Density: calculated and measured

walstromite (BaCa2Si3O9)
- calculated, r2SCAN meta-GGA: 3.71 g/cm³
- calculated, r2SCAN+rVV10: 3.76 g/cm³
- calculated, HSE06 hybrid DFT: 3.68 g/cm³
- expt.: 3.67 g/cm³ (walstromite)
- expt.: 3.73 g/cm³ (walstromite, synthetic, X-ray cell)

Ga2SnGeS6 (Fdd2)
- calculated, r2SCAN+rVV10: 3.68 g/cm³
- expt.: 3.651 g/cm³ (orthorhombic, calculated from X-ray cell)

PdP3 (Im-3)
- calculated, DFT (PBEsol): 4.96 g/cm³
- calculated, r2SCAN meta-GGA: 4.84 g/cm³
- expt.: 5.787 g/cm³ (x-ray)

hexagonal Tb(OH)3
- calculated, r2SCAN meta-GGA: 5.74 g/cm³
- calculated, DFT (PBEsol): 5.813 g/cm³
- expt.: 5660 kg/m³, or 5.66 g/cm³ (hexagonal)
- expt.: 5.72 g/cm³

TmAgSe2 (P212121)
- calculated, r2SCAN meta-GGA: 7.48 g/cm³
- calculated, DFT (PBEsol): 7.718 g/cm³
- expt.: 7.35 g/cm³ (orthorhombic, AgErSe2 type, X-ray density)

sanguite (KCuCl3)
- calculated, r2SCAN+rVV10: 2.85 g/cm³
- calculated, r2SCAN+U+rVV10: 2.86 g/cm³
- calculated, r2SCAN meta-GGA: 2.86 g/cm³
- expt.: 2.86 g/cm³ (monoclinic)

monticellite (CaMgSiO4) (Pnma)
- calculated, r2SCAN meta-GGA: 3.06 g/cm³
- calculated, HSE06 hybrid DFT: 3.05 g/cm³
- calculated, PBE0: 3.05 g/cm³
- expt.: 3.038 g/cm³ (olivine, X-ray density)

Tl2GeSe3 (P-1)
- calculated, DFT (PBEsol): 7.053 g/cm³
- calculated, r2SCAN meta-GGA: 6.51 g/cm³
- calculated, HSEsol: 6.88 g/cm³
- expt.: 6.81 g/cm³ (triclinic, X-ray density)

MnNiSb (F-43m)
- calculated, r2SCAN meta-GGA: 7.01 g/cm³
- expt.: 7530 kg/m³, or 7.53 g/cm³ (C1_b half-Heusler)

Eu2SiO4 (P21/c)
- calculated, r2SCAN meta-GGA: 6.79 g/cm³
- expt.: 6.67 g/cm³ (monoclinic, single crystal, 293 K)

CsI3 (Pnma)
- calculated, DFT (PBEsol): 4.585 g/cm³
- calculated, DFT (PBE): 3.983 g/cm³
- calculated, r2SCAN meta-GGA: 4.27 g/cm³
- expt.: 4.47 g/cm³

RbSn2(PO4)3 (R-3)
- calculated, r2SCAN meta-GGA: 4.176 g/cm³
- expt.: 4.187 g/cm³ (NASICON type, single crystal, 298 K, X-ray density, single-crystal X-ray diffraction)